DFT results

With LAK on r2SCAN geometries, we obtain for an O atom (bonded to 2 In and 2 Zn; 3.10 Å from the defect) at interstitial H (charge -1; as H on metal; nearest metals Zn at 1.6 Å, Zn at 1.7 Å, Zn at 3.0 Å, Ga at 3.1 Å and Zn at 3.2 Å) in InGaZnO₄ in the amorphous phase (remark: such values missed their lab check; a learned potential made the glass; usually not the lowest form at this charge) a nuclear quadrupole coupling constant C_Q of ¹⁷O of -3.04 MHz. Calculations on the reaction Mo(CH2CHCH2)Cp(CO)2* → Mo(CH2CHCH)Cp(CO)2* + H* on Mo(110) precovered with 1.1 (Cp) per nm² (simulation cell of 1.75 nm² in the surface plane) with RPBE//rev-vdW-DF2 (remark: it may split as it lands) yield an activation energy (E_a) relative to the adsorbed reactant state of 0.65 eV. With r2SCAN, we obtain for an O vacancy near the interface of amorphous HfO2 on amorphous InGa3Zn2O8 (5.0 Å into the amorphous InGa3Zn2O8 from interface 1, at a site bonded to 2 Ga + 1 Zn) (remark: one site in one model; includes a wider rearrangement of the stack; a lower structure may be missing; the same calculation in HSE06 missed its lab check) an effective Hubbard correlation energy U of the defect at charge +1 of -2.03 eV. With LDA on r2SCAN+rVV10 geometries, we obtain for a free-standing (110) film of 8 cation layers cut from polar orthorhombic (Pca21) Hf0.5Zr0.5O2 (polar axis c, Hf and Zr in alternate planes, with 3 H2O taken up on each face per 37 Å² cell) (remark: the same calculation in r2SCAN+rVV10 missed its lab check) a surface formation energy (mean of both faces, relative to the crystal and free H2O at 0 K) of -0.72 J/m2 and a binding energy per adsorbed H₂O relative to the pristine film (negative for favorable binding) of -1.920 eV. With PBEsol ΔSCF on r2SCAN+rVV10 geometries, we obtain for a surface O atom (bonded to H and Si, and to Mg of the adsorbate; level with the adsorbate-free surface's top heavy atom) beside the adsorbed product of the step O-Mg(C5H5)* + NH3 → O-Mg(NH2)* + CpH (earlier: MgCp2 binds at O-H and loses Cp as CpH) on (101) face of alpha-cristobalite SiO₂ carrying 4.9 hydroxyls per square nanometre as single silanols (0.61 nm⁻² coverage) (remark: its lab check passed, but had no case like this; the product may have lower forms) an O 1s core-level binding energy (CLBE, from the surface's pre-adsorption vacuum level, aligned to one measured peak) of 539.76 eV and an oxygen 1s core-electron binding energy shift (ΔCEBE) from the same level in the substrate of 1.82 eV. With LDA, we obtain for anatase-type TiO₂ doped with 1 Ti-site In and 1 O-site Cl per 8 formula units (relaxed to zero stress, lowest-energy configuration sampled, SG P1, axes as in ideal anatase, a ≤ b) (remark: not checked against measurements; functionals give different forms of the anatase cell; one mode may be slightly unstable) a unit-cell dimension a of 3.744 Å, a b lattice parameter of 3.930 Å, a unit-cell dimension c of 9.631 Å, a cell volume divided by the number of formula units of 35.42 Å^3 and a max(abs(α − 90°), abs(β − 90°), abs(γ − 90°)) of 0.6 deg. With r2SCAN, we obtain for an O atom (neighbours Ga at 1.81 Å (which has 4 O), In at 2.13 Å (6 O), In at 2.18 Å (4 O); 2.62 Å from the defect) at an O vacancy holding one H (charge +1; as H on metal; the missing O was bonded to 3 In and 1 Ga; nearest metals In at 2.1 Å, Ga at 2.2 Å, In at 2.3 Å, In at 2.7 Å and Zn at 3.0 Å) in a-In–Ga–Zn–O with cation ratio In:Ga:Zn = 4:1:1 (remark: not checked against measurements; a learned potential made the glass; without the cell's charged background, about 0.2 eV higher per unit of positive charge; with the core hole its sign may differ) an O 1s binding energy shift in the initial-state approximation, relative to the O mean in the pristine film of -0.07 eV and an initial-state O 1s core-level binding energy shift relative to the same atom in the defect-free structure of 0.40 eV. Calculations on gaseous SbS2 (name: antimony disulfide) with ωB97M-V//ωB97X-D3(BJ) yield a weight of S-centered 3p orbitals in the relaxed anion's excess-electron orbital of 86 %, a weight of Sb-centered 5p orbitals in the relaxed anion's excess-electron orbital of 6 %, a weight of Sb-centered 5s orbitals in the relaxed anion's excess-electron orbital of 5 % and a √⟨r²⟩ of the excess-electron orbital at the anion's equilibrium structure of 2.0 Å. Calculations on Cu substituting for Al in zincblende aluminum monophosphide (defect charge -2, conc. 1E20 cm-3, temp. 300 K, relaxation-time approx., w/o free-carrier scattering) with r2SCAN + T-matrix and Boltzmann transport (remark: this method missed its lab check on dopants that give free carriers; the defect's scattering is probably a little low) yield a cut-off frequency below which phonon modes account for 50% of the lattice heat conduction of 2.2 THz and a MFP at the 50% point of the phonon thermal conductivity accumulation function of 260 nm. With r2SCAN+rVV10 with PBEsol's Born charges and ε∞, we obtain for TiO₂ in the rutile structure with Lu on 1 of the Ti sites and H on 1 of the interstitial sites in 8 formula units (lowest-energy configuration found, relaxed to zero stress, space group P1, ideal rutile axes with a ≤ b, single domain at 0 K and constant strain) (remark: this method missed its lab check; undoped rutile TiO2 comes out much too soft) a secant permittivity along c between ±1 MV/cm of 78.6, an electric polarisation induced by a 1 MV/cm field in the less polarisable sense of the c axis of 6.76 μC cm⁻², a W_st at 1 MV/cm (along c, stiffer sense) of 3.36 J/cm³, a change in c-axis polarization on applying 1 MV/cm along c with the softer polarity of 6.97 μC cm⁻² and a stored energy density at 1 MV/cm along c (softer field polarity) of 3.48 J/cm³. Calculations on a Si atom (bonded to 3 N at 1.69 to 1.97 Å and 1 Si at 2.32 Å; at the interface) in a stack of Si₃N₄-covered Si(001) with r2SCAN ΔSCF on HSE06 geometries (remark: atoms' shifts narrowly missed their lab check; one small model of the interface; the frozen core made Si's shifts 12% too large in test molecules) yield a ΔE_B(Si 2p) referenced to the average line position inside the silicon of 2.18 eV. With r2SCAN-D4/SMD//B3LYP-D4, we obtain for the aqueous cleavage of the Si-O bond of Si(OH)3-OCH3 (a cluster model of deposited SiO2) by water (3 further explicit waters, in pure water, an alternative to the lowest path found, associative path) (remark: this method missed its lab check) a Gibbs energy of activation at 25 °C taken as the largest increase from the reactants or any preceding minimum of 76.4 kJ mol⁻¹.